Within r2SCAN with HSE06 band edges, Ga on Si's site in NaSi (C2/c) (site 8f at 0.06 0.2 0.69) is found to have a zero phonon line (electron capture at charge 0) of 0.99 eV, a relaxation energy (electron capture at charge 0) of 0.39 eV, a mean phonon energy (electron capture at charge 0) of 23 meV, a lower bound on the Huang Rhys factor (electron capture at charge 0) of 17.0, a classical barrier to nonradiative capture (electron capture at charge 0) of 0.23 eV and an emission peak if radiative (electron capture at charge 0) of 0.60 eV.
The (1 0 1) surface of SrAgGa₆ (P4/mmm, No. 123) (top layer a half layer of Sr, then Ga) was studied in DFT (r2SCAN), where its outer atoms move out from slab middle (Sr) equals -0.21 Å.